Calculated properties

MgLa2HfO6 (space group R-3) by MACE-MPA-0 (machine-learned potential) -> mean atomic volume 13.3 Å^3/atom
triclinic MoCrTa4Ti4 (space group P-1) by r2SCAN+SOC -> mean atomic volume 16.6 Å^3/atom